First-principles data

HSE06 run on ordered Ba0.5Ca0.5Br2 (#13) finished: computed E_g (direct) = 5.74 eV, computed electronic band gap E_g with SOC included = 5.59 eV, computed minimum direct band gap with spin-orbit coupling = 5.59 eV
HSE06 run on pyrochlore Lu2V2O7 (#227) finished: computed E_g (direct) = 2.48 eV
HSE06 run on PbTe2 (#205) finished: computed E_g (direct) = 1.10 eV, computed electronic band gap E_g with SOC included = 0.00 eV
HSE06 run on NaVI4 (#2) finished: computed E_g (direct) = 1.63 eV, computed electronic band gap E_g with SOC included = 1.11 eV
HSE06 run on K3Ca2WO6 (#12) finished: computed E_g (direct) = 1.75 eV
HSE06 run on RaPb2Br6 (#162) finished: computed E_g (direct) = 4.06 eV, computed electronic band gap E_g with SOC included = 3.41 eV, computed minimum direct band gap with spin-orbit coupling = 3.41 eV
HSE06 run on Ba2AgCuTe2F2 (#115) finished: computed E_g (direct) = 2.38 eV, computed electronic band gap E_g with SOC included = 2.15 eV, computed minimum direct band gap with spin-orbit coupling = 2.15 eV
HSE06 run on LaGdO2Br2 (#99) finished: computed E_g (direct) = 5.37 eV
HSE06 run on Cs2NaNpBr6 (#225) finished: computed E_g (direct) = 3.74 eV
HSE06 run on Ce(HPO3)2 (#164) finished: computed E_g (direct) = 3.24 eV, computed electronic band gap E_g with SOC included = 3.15 eV
HSE06 run on CuNpF6 (#87) finished: computed E_g (direct) = 3.69 eV
HSE06 run on Ag3ReCl7 (#8) finished: computed E_g (direct) = 2.78 eV